Calculated properties

matlockite lead fluorochloride; self-consistent phonons (a learned potential corrected by r²SCAN, on DFT's structure as the potential relaxed it when warm); SCPH anharmonicity score at 300 K for the structure relaxed by an r2SCAN-corrected machine-learned interatomic potential: 0.4